Simulation summary

Calculations on a normal Si-Si linkage near the interface of Si-lattice-matched strained Si0.75Ge0.25(001) with SiO2 (at a depth of 1.6 Å in the Si0.75Ge0.25 from interface 1) with r2SCAN (remark: one site in one model; shallow levels aren't counted) yield a stable charge from the valence band maximum to the conduction band minimum of Si0.75Ge0.25 of 0.00 e.

Calculations on B on Si's site near the interface of pseudomorphic Si0.75Ge0.25 on Si(001) (d_int = 7.5 Å (in Si, from interface #1)) with HISS (remark: one site in one model; shallow levels aren't counted) yield a stable charge from the valence band maximum to the conduction band minimum of Si0.75Ge0.25 of -1 e.